Crystal	Case	Functional	Mean bond length from Y to the ligand's phenolic O [Å]	Mean bond length from Y to water [Å]	Number of hydrogen bonds donated to the outer waters	Number of hydrogen bonds accepted from the outer waters
[Y(C₆H₄O₂)(H₂O)₆]+ (solvent: water)	square antiprismatic, singlet, ligand bound by 2 phenolic O; ligand, in any protonation state: catecholate	B3LYP-D4/C-PCM with 12 explicit outer waters	2.316	2.442	11	6